First-principles data

formula & space group & system & method & remark & result \\
\hline
RhAl & Pm-3m, cubic & Sn diffusion via vacancies, from Sn_Rh plus V_Rh, ground-state pair has Sn moved to the Al sublattice, rich-limit chemical potentials from the elements or vanishing vacancy formation energy, competing compounds neglected & RPBE on r2SCAN geometries & the same calculation in r2SCAN missed its lab check; may not be converged with the cell's size; an upper bound; diffusion in real samples may be far faster & activation energy of diffusion with equilibrium vacancies, Rh-rich 4.32 eV; activation energy of diffusion with equilibrium vacancies, Al-rich 2.73 eV \\
MoP & P-6m2, hexagonal & Rh diffusion via vacancies, Mo sublattice, paired with V_Mo, rich limits at the elemental references or the onset of spontaneous vacancy formation, other compounds not considered & optB86b-vdW on r2SCAN geometries & the same calculation in r2SCAN missed its lab check; diffusion in real samples may be far faster & activation energy of diffusion with equilibrium vacancies, Mo-rich 5.81 eV; activation energy of diffusion with equilibrium vacancies, P-rich 4.44 eV \\
TiTaN2 & I41/amd, tetragonal & Fe diffusion via vacancies, ordered-alloy cell, substitutional defect at N as a complex with a N monovacancy & RPBE on r2SCAN geometries & the same calculation in r2SCAN missed its lab check; diffusion in real samples may be far faster & activation energy of diffusion with equilibrium vacancies, referenced to N2 3.24 eV \\
Ti5Si3 & P63/mcm & La migration by the vacancy mechanism, on Ti's site, paired with a vacancy of Ti, rich limits set by the pure elements or spontaneous vacancies, ignoring other compounds & DFT-r2SCAN & this method missed its lab check; an upper bound; diffusion in real samples may be far faster & activation energy of diffusion with equilibrium vacancies, Ti-rich 5.38 eV; activation energy of diffusion with equilibrium vacancies, Si-rich 4.07 eV \\
HfB2 & P6/mmm, hexagonal & Al diffusion via vacancies, Hf sublattice, paired with V_Hf, rich limits at the elemental references or the onset of spontaneous vacancy formation, other compounds not considered & RPBE on r2SCAN geometries & the same calculation in r2SCAN missed its lab check; may not be converged with the cell's size; an upper bound; a lower path may be missing; diffusion in real samples may be far faster & activation energy of diffusion with equilibrium vacancies, Hf-rich 9.47 eV; activation energy of diffusion with equilibrium vacancies, B-rich 6.54 eV \\
RuAl & Pm-3m, cubic & K diffusion via vacancies, Al sublattice, paired with V_Al, rich limits at the elemental references or the onset of spontaneous vacancy formation, other compounds not considered & RPBE on r2SCAN geometries & the same calculation in r2SCAN missed its lab check; a structure wasn't relaxed in its final electronic state; a lower path may be missing; the vacancy wasn't relaxed in its final electronic state; diffusion in real samples may be far faster & activation energy of diffusion with equilibrium vacancies, Ru-rich 3.91 eV; activation energy of diffusion with equilibrium vacancies, Al-rich 5.18 eV \\
NiSi2 & Fm-3m, cubic & Ir diffusion via vacancies, Ni sublattice, paired with V_Ni, rich limits at the elemental references or the onset of spontaneous vacancy formation, other compounds not considered & DFT-r2SCAN & this method missed its lab check; an upper bound; diffusion in real samples may be far faster & activation energy of diffusion with equilibrium vacancies, Ni-rich 6.59 eV; activation energy of diffusion with equilibrium vacancies, Si-rich 6.26 eV \\
TaC & Fm-3m, cubic & Rh diffusion via vacancies, C sublattice, paired with V_C, rich limits at the elemental references or the onset of spontaneous vacancy formation, other compounds not considered & RPBE on r2SCAN geometries & the same calculation in r2SCAN missed its lab check; diffusion in real samples may be far faster & activation energy of diffusion with equilibrium vacancies, Ta-rich 2.69 eV; activation energy of diffusion with equilibrium vacancies, C-rich 3.11 eV \\